First-principles data

Zn2Pb6TeSSe6 (I4mm) by SevenNet-0 (machine-learned potential) -> lowest optical phonon frequency at Γ (imaginary shown as negative) -112.8 1/cm
Co2Ni (Fd-3m) by GGA-PBEsol -> lowest optical phonon frequency at Γ (imaginary shown as negative) 41.33 1/cm